Computed values

Crystal; Case; Theory; Remark; Result
Si(100)-(2×1), with one OH and one H on each dimer, and every OH on the same side of the row; "reaction O-H* + O-Si(SiCl3)Cl2* → (O)2Si(SiCl3)Cl* + HCl (later ligand exchange; following O-H* + Si2Cl6 → O-Si(SiCl3)Cl2* + HCl; the grafted Si is bonded to one O of the surface; SiCl3 = trichlorosilyl), 1.18 nm² cell"; transition-state theory on ωB97M-V//r²SCAN+rVV10; "r2SCAN+rVV10 missed its lab check on barriers; may be largely strain"; "log10 of the rate constant in s⁻¹ at 100 °C -2.4; log10 of the rate constant in s⁻¹ at 200 °C 0.5; log10 of the rate constant in s⁻¹ at 300 °C 2.4; log10 of the rate constant in s⁻¹ at 400 °C 3.7"
H-passivated Si₀.₅Ge₀.₅(001)-(2×1) strained to the Si lattice constant (−2.0%); "reaction Ge2H6(g) + H* → GeH3* + GeH4(g) (exchange with a surface group; the molecule's Ge atom gives one of its own H atoms to the leaving group, and takes the surface's) at a surface Si atom, 2.36 nm² surface cell"; transition-state theory on r²SCAN+rVV10; "not checked against measurements; a lower path may exist; one random arrangement of the alloy"; "log₁₀ of the first-order rate constant for reaction from the adsorbed state, in s⁻¹, at 800 °C 5.2; log₁₀ of the first-order rate constant for reaction from the adsorbed state, in s⁻¹, at 1000 °C 6.5"
amorphous SiO2 with 4.1 OH per nm²; reaction O-H* + SiMe3(OEt) → O-SiMe3* + EtOH (first ligand exchange), 1.45 nm² cell; transition-state theory on rev-vdW-DF2//r²SCAN+rVV10; "r2SCAN+rVV10 missed its lab check on barriers; one patch of a glass that a learned potential made"; "log₁₀ of the first-order rate constant for reaction from the adsorbed state, in s⁻¹, at 100 °C -6.6; log₁₀ of the first-order rate constant for reaction from the adsorbed state, in s⁻¹, at 200 °C -2.7; log₁₀ of the first-order rate constant for reaction from the adsorbed state, in s⁻¹, at 300 °C -0.2; log₁₀ of the first-order rate constant for reaction from the adsorbed state, in s⁻¹, at 400 °C 1.5"
clean a-HfO₂; ligand transfer O* + NbF5 → O-NbF4* + F*, which hands F to a top Hf atom (originally bonded to 5 O), 1.19 nm² surface cell; transition-state theory on HSE06-D3(BJ)//r²SCAN+rVV10; "not checked against measurements; a higher saddle may lie on the way; a ligand has nearly transferred in the adsorbed state; one patch of a glass that a learned potential made"; "log10 of the first-order rate constant in s⁻¹ for reaction of the adsorbed reactant at 150 °C 8.8; log10 of the first-order rate constant in s⁻¹ for reaction of the adsorbed reactant at 250 °C 9.6; log10 of the first-order rate constant in s⁻¹ for reaction of the adsorbed reactant at 350 °C 10.1"